{"compound": "amorphous In-Ga-Zn oxide (In:Ga:Zn = 2:3:1)", "system": "In atom (bonded to 5 O at 2.02 to 2.51 Å), defect-free, quenched sample 4", "method": "HSE06 on r2SCAN geometries", "remark": "such values missed their lab check, which had only other elements; a learned potential made the glass", "¹¹⁵In quadrupolar coupling constant C_Q [MHz]": 134}
{"compound": "amorphous InGaO_x (In/Ga = 2/1)", "system": "In atom (bonded to 5 O; 2.72 Å from the defect) at an O vacancy with one H 2.8 Å away (charge -1; as H on metal; the missing O was bonded to 2 In and 2 Ga; the metals nearest to the vacant site are In at 1.8 Å, Ga at 1.9 Å, In at 2.2 Å, Ga at 2.5 Å and Ga at 3.6 Å)", "method": "r2SCAN meta-GGA", "remark": "such values missed their lab check, which had only other elements; a learned potential made the glass; metals trap two of the electrons, and in HSE06 such forms are almost never as stable as charge +1; includes a lasting rearrangement of the glass", "¹¹⁵In quadrupolar coupling constant C_Q [MHz]": 287, "η (EFG)": 0.86}
{"compound": "amorphous 4:1:1 indium-gallium-zinc oxide", "system": "In atom (bonded to 5 O; 2.80 Å from the defect) at interstitial H (charge +1; as a hydroxyl; nearest metals Ga at 2.7 Å, Ga at 2.7 Å, In at 2.8 Å, In at 2.8 Å and In at 3.0 Å)", "method": "r2SCAN meta-GGA", "remark": "such values missed their lab check, which had only other elements; a learned potential made the glass", "¹¹⁵In quadrupolar coupling constant C_Q [MHz]": 163, "η (EFG)": 0.37}
{"compound": "amorphous InGaO_x (In/Ga = 3/1)", "system": "In atom (bonded to 6 O; 3.92 Å from the defect) at an O vacancy (charge +2; the missing O was bonded to 4 In; nearest metals In at 2.5 Å, In at 2.6 Å, In at 2.7 Å, In at 2.8 Å and Ga at 2.9 Å)", "method": "HSE06 on r2SCAN geometries", "remark": "such values missed their lab check, which had only other elements; a learned potential made the glass", "¹¹⁵In quadrupolar coupling constant C_Q [MHz]": 167}
{"compound": "In2O3 in the amorphous state", "system": "In atom (bonded to 5 O at 2.03 to 2.17 Å), defect-free, quenched sample 5", "method": "HSE06 on r2SCAN geometries", "remark": "such values missed their lab check, which had only other elements; a learned potential made the glass", "¹¹⁵In quadrupolar coupling constant C_Q [MHz]": 157}
{"compound": "amorphous In-Zn oxide (In:Zn = 2:1)", "system": "In atom (bonded to 6 O at 2.15 to 2.35 Å), defect-free, quenched sample 5", "method": "HSE06 on r2SCAN geometries", "remark": "such values missed their lab check, which had only other elements; a learned potential made the glass", "¹¹⁵In quadrupolar coupling constant C_Q [MHz]": -200}
{"compound": "amorphous 5:1:3 indium-gallium-zinc oxide", "system": "In atom (bonded to 6 O at 2.18 to 2.36 Å), defect-free, quenched sample 6", "method": "HSE06 on r2SCAN geometries", "remark": "such values missed their lab check, which had only other elements; a learned potential made the glass", "¹¹⁵In quadrupolar coupling constant C_Q [MHz]": -183}
{"compound": "amorphous InGaO_x (In/Ga = 1/2)", "system": "In atom (bonded to 5 O; to 6 O without the defect; 3.54 Å from the defect) at an O vacancy (charge 0; the missing O was bonded to 2 Ga; nearest metals Ga at 1.6 Å, Ga at 1.7 Å, Ga at 2.6 Å, In at 3.3 Å and In at 3.5 Å)", "method": "r2SCAN meta-GGA", "remark": "such values missed their lab check, which had only other elements; a learned potential made the glass", "¹¹⁵In quadrupolar coupling constant C_Q [MHz]": 287, "η (EFG)": 0.22}
{"compound": "amorphous 1:2:1 indium-gallium-zinc oxide", "system": "In atom (bonded to 5 O; 3.64 Å from the defect) at interstitial H (charge -1; as H on metal; nearest metals Ga at 1.6 Å, Zn at 2.2 Å, Zn at 2.6 Å, Ga at 3.1 Å and Ga at 3.2 Å)", "method": "LAK on r2SCAN geometries", "remark": "such values missed their lab check, which had only other elements; a learned potential made the glass; usually not the lowest form at this charge; includes a lasting rearrangement of the glass", "¹¹⁵In quadrupolar coupling constant C_Q [MHz]": -84}
{"compound": "amorphous InZnO_x (In/Zn = 5/1)", "system": "In atom (bonded to 6 O; 3.82 Å from the defect) at interstitial H (charge -1; as H on metal; nearest metals In at 1.8 Å, Zn at 1.9 Å, In at 2.8 Å, Zn at 2.9 Å and In at 2.9 Å)", "method": "LAK on r2SCAN geometries", "remark": "such values missed their lab check, which had only other elements; a learned potential made the glass; usually not the lowest form at this charge; the sign means little, as η is near 1", "¹¹⁵In quadrupolar coupling constant C_Q [MHz]": 157}
{"compound": "amorphous InGaO_x (In/Ga = 1/1)", "system": "In atom (bonded to 6 O; to 5 O without the defect; 2.64 Å from the defect) at interstitial H (charge -1; as a hydroxyl; nearest metals Ga at 2.6 Å, In at 2.6 Å, In at 2.6 Å, Ga at 3.1 Å and In at 3.2 Å)", "method": "r2SCAN meta-GGA", "remark": "such values missed their lab check, which had only other elements; a learned potential made the glass; it may ionize in a larger cell; metals trap two of the electrons, and in HSE06 such forms are almost never as stable as charge +1; includes a lasting rearrangement of the glass", "¹¹⁵In quadrupolar coupling constant C_Q [MHz]": 120, "η (EFG)": 0.81}
{"compound": "amorphous 2:1:2 indium-gallium-zinc oxide", "system": "In atom (bonded to 4 O; to 5 O without the defect; 1.90 Å from the defect) at an O vacancy (charge 0; the missing O was bonded to 2 In and 1 Zn; nearest metals In at 1.7 Å, In at 1.9 Å, Zn at 2.0 Å, Zn at 2.9 Å and Ga at 3.6 Å)", "method": "HSE06 on r2SCAN geometries", "remark": "such values missed their lab check, which had only other elements; a learned potential made the glass", "¹¹⁵In quadrupolar coupling constant C_Q [MHz]": -200}